Computed values

GeSi5 (P3m1) by GFN1-xTB (tight binding) → atomic volume 22.3 Å3/atom
ordered AlAs0.5Sb0.5 (C222, #21), -4.5% strain applied along the [100] axis by PET-OMat-S (machine-learned potential) → atomic volume 26.3 Å3/atom
Nb2CO (P-6m2, #187) by DFT (r2SCAN) → calculated electronic band gap 0.00 eV
Cu5In4Sn (Cm) by DFT (PBEsol) → electronic density of states near the Fermi level (within about 0.2 eV) 0.293 states/eV per atom
rock salt vanadium carbide by SCAN → elastic constant C44 242.9 GPa, ν_VRH 0.207, aggregate compressional wave velocity V_P 10.63 km s⁻¹, S-wave velocity of the polycrystalline material 6.464 km s⁻¹, Θ_D (elastic) 1026 K [experiment: Poisson's ratio = 0.22 (cubic)]
RuCoNiSi6 (I4mm, #107) by PET-OMat-S (machine-learned potential) (remark: without LO-TO splitting) → ω_max(Γ) 360 cm-1
Mg3Cd2Zn3O8 (P3m1, #156) by DFT (PBE) → electron effective mass m* 0.19 m₀
Sr2MgGe2O7 melilite, -0.5% strain applied along the [001] axis by DFT (r2SCAN) → electron effective mass m* 0.42 m₀
Ga4P2AsSb (R3m, #160) by DFT (r2SCAN) (remark: without LO-TO splitting) → ω_max(Γ) 369 cm-1
ordered W0.4Mo0.6 (R-3m, #166), 2.5 GPa by rSCAN → electronic density of states near the Fermi level (within about 0.2 eV) 0.725 states/eV per atom
trigonal magnesium arsenide, -1% (10-10) biaxial strain by revTPSS → calculated E_g (direct) 1.149 eV [experiment: unstrained Mg3As2 (cubic, Ia-3): band gap = 2.6 eV]
galena (lead sulfide) (Fm-3m, #225) by rev-vdW-DF2 → calculated E_g (direct) 0.393 eV [experiment: smallest direct gap = 0.41 eV (rocksalt, 300 K)]
silver(II) oxide (P42/mmc, #131), -0.8% (001) biaxial strain by DFT (PBEsol) → lowest q = 0 optical phonon frequency ν_opt (minus sign if imaginary) 117.1 cm-1
NiVSe4 (Cmmm, #65), 5 GPa by DFT (LDA) → electronic density of states near the Fermi level (within about 0.2 eV) 0.779 states/eV per atom
ordered Na0.75Li0.25Br (P-43m, #215) by GW (G₀W₀@PBEsol) → calculated electronic band gap 6.93 eV
NbMo5N6 (C2/m, #12), +3% strain along the [001] axis, no transverse cell relaxation by DFT (r2SCAN) → nearest-neighbor distance averaged over all atoms 2.175 Å, minimum first-shell coordination distance d_min of Mo 2.157 Å, longest center-to-vertex distance in the Mo coordination polyhedron 2.306 Å
ordered Hf0.5Zr0.5O2 (P-4m2, #115), -1% strain applied along the [001] axis by PW91 → atomic volume 11.3 Å3/atom
SnSi2O6 (C2, #5), 16 GPa by DFT (LDA) → atomic volume 9.8 Å3/atom
tin monosulfide, two-dimensional crystal, uniaxial strain of +0.8% parallel to the shortest primitive vector by DFT (LDA) → elastic strain energy 0.218 meV atom⁻¹, 2D uniaxial stress σ (positive in tension) 0.218 N/m
MgCd2SeTe2 (P3m1), -2.4% uniaxial strain along [1-100] by PET-OMat-S (machine-learned potential) → atomic volume 32.9 Å3/atom
WTaS4 (P-3m1) by DFT (LDA) → E_f -1.21 eV atom⁻¹
Na2TiO3 (C2/c, #15), -0.5% strain applied along the [001] axis by r2SCAN0 → calculated electronic band gap 6.12 eV
ordered W0.5Mo0.5Al5 (P312, #149), 8 GPa by DFT (r2SCAN) → atomic volume 14.3 Å3/atom
NbSSe (P-6m2, #187), +3% strain along the [0001] axis, no transverse cell relaxation by DFT (PBEsol) (remark: doubtful) → electronic density of states near the Fermi level (within about 0.4 eV) 0.696 states/eV per atom